[DFT (PBE)] Fe₂GeS₄ (Fd3̄m), under biaxial strain of +1.6% in the (001) plane: DOS near EF (about ±0.4 eV) = 0.536 states/eV per atom
[DFT (PBEsol)] NbMoN₂ (P3̄m1): DOS near EF (about ±0.4 eV) = 0.377 states/eV per atom, maximum zone-centre phonon frequency ω_max of the modelled cell = 611.6 1/cm